orthorhombic CaYO(BO3) in Pnma, no. 62 by DFT-r2SCAN -> static dielectric constant κ 10
cubic vanadium (V) in Pm-3n, no. 223 by r2SCAN+rVV10 -> shear modulus of elasticity 42 GPa, elastic modulus (E) 117 GPa; vs expt.: V (A2, Im-3m): shear modulus 46.7 GPa; V (bcc, Im-3m): Young's modulus 128 GPa
Cd2SnGeP4 in I-4 by r2SCAN, of the electrons alone, at long wavelengths -> birefringence 0.039, RI 3.283
tetragonal Tl2MgSnTe4 in I-42m, no. 121 by r2SCAN+rVV10 -> highest principal lattice thermal conductivity (LTC) at 300 K from an r2SCAN phonon BTE calculation 0.57 W m-1 K-1
hexagonal ordered Hf0.25Zr0.75 in P6_3/mmc, no. 194 by Eliashberg theory (on r2SCAN's linear response, with PBEsol's spin-orbit correction) -> λ⟨ω²⟩ (r2SCAN, with any SOC correction) 102 meV², Allen-Dynes logarithmic average frequency ωln (r2SCAN, any SOC correction included) 12.4 meV
InI2 in Pnna by AMSET without the carriers' screening of phonons (r2SCAN's bands fitted to HSE06's, with spin-orbit coupling) -> AMSET-calculated hole mobility μh at 600 K 0.0 cm²/(V s), peak thermoelectric power factor (PF) for holes calculated with AMSET at 600 K 0.5 μW/(cm K²), p-type Seebeck coefficient S (10¹⁹ cm⁻³, 600 K, AMSET) 464 μV K⁻¹, peak p-type ZT at 600 K with an assumed lattice thermal conductivity 0.03, hole drift mobility along the second-best axis at T = 600 K from AMSET 0.0 cm²/(V s), polar optical phonon scattering rate of holes in the pure crystal at 600 K 1373.3 per ps
orthorhombic Pd2Se3 in Pmmn, no. 59 by r2SCAN+rVV10 -> volume per atom 24 Å^3/atom
tetragonal CaPt3Ge in P4mm, no. 99 by the bands' velocities (r2SCAN, with PBEsol's spin-orbit correction) -> Drude plasma frequency calculated with r2SCAN 4.13 eV
Sr2NbN3 in C2/c by r2SCAN+rVV10 -> maximum M2 (longitudinal acoustic mode) 5.93 10⁻¹⁵ s³/kg, maximum n⁷p²/(ρv) for Brillouin scattering 525 10⁻⁹ m² s/kg, orientation-averaged dn/dp 5.62 10⁻³ per GPa, stress-optical constant C_max 10.14 per TPa
orthorhombic Cu2SiSeS2 in Imm2, no. 44 by r2SCAN+rVV10 -> volume per atom 18 Å^3/atom
monoclinic NaGaP in C2/m, no. 12 by DFT-HSE06 -> computed Eg 1.1 eV
CdGeAsP in I212121 by Boltzmann equation in the hybrid HSE06 -> off-diagonal share of the lattice thermal conductivity at 300 K in an HSE06 BTE calculation 0.63 %, highest-to-lowest directional ratio of lattice thermal conductivity κl at 300 K obtained by solving the BTE with HSE06 1.11, HSE06-BTE phonon thermal conductivity at 300 K, minimised over all directions 8.78 W m-1 K-1, mean relative phonon linewidth at 300 K (BTE, HSE06) 0.96 %, directionally averaged HSE06 κL at 300 K 9.3 W m-1 K-1